First-principles data

Formula; Case; Method; Remark; Initial mean ICOHP of intact Si–Si backbonds, surface Si later bonded to 1 added Cl [eV]; Post-modification mean ICOHP of surviving Si-Si back bonds at surface Si bonded to 1 added Cl [eV]
Si(100)-(2×1), with one OH and one H on each dimer, and every OH on the same side of the row, after replacing 2.5 OH per nm² by Cl; 1.18 nm² cell; r2SCAN+rVV10; from a provisional projection; -5.39; -5.33